Calculated properties

We ran r2SCAN meta-GGA on AgZnGaSe3 (C2221) and found that its magnetic moment is 0.00 μB/atom. When the sodium vanadium oxide NaV2O4 (No. 59) is calculated with r2SCAN+U (remark: the magnetic order is undecided), the magnetic moment is 0.43 μB/atom. When the Tm-Pd-Al compound Tm6Pd2Al (No. 71) is calculated with r2SCAN meta-GGA (remark: 4f moments left out), the magnetic moment is 0.00 μB/atom. We ran r2SCAN+U on In2V2O7 (Fd-3m) and found that its magnetic moment is 0.18 μB/atom.